Formula & Symmetry & Case & Theory & Remark & Result \\
\hline
Cu3PtNi3 & R3m, #160 & - & SevenNet-l3i5 (machine-learned potential) & - & formation energy per atom 0.05 eV atom⁻¹ \\
Ni2Ta & Cmmm, #65 & - & v2-sregTM & - & N(E) within ~0.2 eV of EF 1.190 states/eV per atom \\
Zr2Si3C5 & I-4m2, #119 & - & PBEsol & - & computed bandgap 0.00 eV \\
NiPt3O8 & P-3m1 & +1.5% biaxial strain in the (0001) plane & r²SCAN+rVV10 & - & computed minimum direct band gap 0.897 eV \\
Ti7Te & Fm-3m, #225 & same cell size and shape as Zr7Te & MACE-MPA-0 (machine-learned potential) & - & Voigt–Reuss–Hill shear modulus 8.82 GPa; VRH-averaged elastic modulus E 21.75 GPa; C11 17.19 GPa; C12 11.74 GPa; C44 18.31 GPa; Poisson's ratio (Voigt–Reuss–Hill average) 0.233 \\
Al4N2AsSb & P3m1 & - & MACE-MPA-0 (machine-learned potential) & - & formation energy per atom -0.54 eV atom⁻¹ \\
SnPb2S3 & Pmmn, #59 & biaxially strained by -1% in the (001) plane & evGW0@r²SCAN & - & computed bandgap 1.16 eV \\
Al3Ni2Nb & P4/mmm, #123 & - & PBEsol+DMFT & - & computed bandgap 0.00 eV \\
Ga3In4P3As4 & R3m, #160 & - & PET-OMat-S (machine-learned potential) & - & lowest optical-branch frequency at the BZ center (negative for an imaginary mode) 28.43 cm^-1 \\
nitrogen & C2/c, #15 & P = 2 GPa & BEEF-vdW & - & volume 17.8 A^3/atom \\
Nb2Ta2SiC2 & R3m, #160 & (0001) in-plane biaxial strain of +2.4%, no out-of-plane cell relaxation & r2SCAN & - & N(E) within ~0.2 eV of EF 0.596 states/eV per atom; average of the two in-plane principal stresses (tension taken as positive) 10.44 GPa \\
barium aluminum niobate & Fm-3m, #225 & - & HSE06 & doubtful & conduction-band effective mass 0.96 m0 \\